DFT results

(110) twin boundary in C54 TiSi2, a-axis shortest, c-axis longest by DFT (r2SCAN) (remark: a lower structure may exist) => nearest-neighbor Si-Si distance (shortest) 2.33 Å, shortest silicon-titanium distance 2.53 Å, nearest-neighbor Ti-Ti distance (shortest) 3.12 Å
symmetric tilt grain boundary (114)[1-10] of C11b-type WSi2 by DFT (r2SCAN) => nearest-neighbor Si-Si distance (shortest) 2.33 Å, shortest silicon-tungsten distance 2.45 Å, nearest-neighbor W-W distance (shortest) 3.04 Å
Si (#227), ordered substitutional alloy with Zn occupying 1/16 of the Si sites, neutral Si15Zn supercell, space group F-43m, uniaxial tension along [111], all other stress components relaxed by DFT (r2SCAN) => minimum Si–Si distance at maximum stress among atoms that are neighbors in the unstrained crystal 2.35 Å, longest Si–Si bond length at peak stress (bonds as defined in the unstrained crystal) 2.87 Å, shortest interatomic distance d(Si–Zn) at the highest stress for pairs that were neighbours before straining 2.57 Å, max. Si-Zn interatomic distance at max. stress (zero-strain neighbor list) 2.58 Å
SiC (P63mc), Si on C's site at the triple Shockley stacking fault (5,3) on (0001), 4H polytype, Zhdanov numbers counted towards the Si face, charge 0 by r2SCAN (VASP) => nearest-neighbor Si–Si distance at the site closest to the fault plane 2.146 Å, off-center displacement of Si at the site closest to the fault plane 0.02 Å, closest Si–Si contact distance (site distant from the fault plane) 2.146 Å, off-site shift Δr(Si) at a site remote from the fault 0.02 Å, defect relaxation volume away from the fault, in the bulk-like region 15.7 Å3
Si substituting for Co at the Σ9 (221)[1-10] symmetric tilt grain boundary in fluorite CoSi2, segregant areal density 2.36 nm^-2 by DFT (r2SCAN) => nearest-neighbor Si-Si distance (shortest) 2.34 Å, shortest silicon-cobalt distance 2.36 Å, net Bader charge of the Si solute atom -0.12 e, normal expansion relative to the clean grain boundary 0.10 Å
Zr2Si (#140) by rev-vdW-DF2 => nearest-neighbor Si-Si distance 2.649 Å, shortest silicon-zirconium distance 2.817 Å, nearest-neighbor Zr-Zr distance 2.940 Å
NiSi (#62), MnP prototype, lattice parameters b < a < c, [001] compression with the remaining stresses relaxed to zero by DFT (r2SCAN) => minimum Si–Si distance at maximum stress among atoms that are neighbors in the unstrained crystal 2.73 Å, longest Si–Si bond length at peak stress (bonds as defined in the unstrained crystal) 2.73 Å, shortest interatomic distance d(Ni–Si) at the highest stress for pairs that were neighbours before straining 2.27 Å, max. Ni-Si interatomic distance at max. stress (zero-strain neighbor list) 2.42 Å, minimum Ni–Ni distance at maximum stress among atoms that are neighbors in the unstrained crystal 2.58 Å, longest Ni–Ni bond length at peak stress (bonds as defined in the unstrained crystal) 2.64 Å
C49 ZrSi2 by rev-vdW-DF2 => nearest-neighbor Si-Si distance 2.419 Å, shortest silicon-zirconium distance 2.719 Å